Computed values

r2SCAN predicts that an O atom (bonded to 1 Ga and 2 Zn; 2.79 Å from the defect) at an O vacancy holding one H (charge +1; as H on metal; the missing O was bonded to 1 In, 1 Ga and 2 Zn; nearest metals Ga at 1.9 Å, In at 2.2 Å, Zn at 2.3 Å, Zn at 2.5 Å and Zn at 3.6 Å) in amorphous InGaZnO4 (cooled at 270 K/ps) (remark: not checked against measurements; a learned potential made the glass; includes a lasting rearrangement of the glass; without the cell's charged background, about 0.2 eV higher per unit of positive charge; with the core hole its sign may differ) has an initial-state O 1s core-level shift (CLS) from the mean O binding energy in the defect-free film of -0.33 eV and an O 1s binding energy shift in the initial-state approximation, relative to the same atom without the defect of 0.20 eV.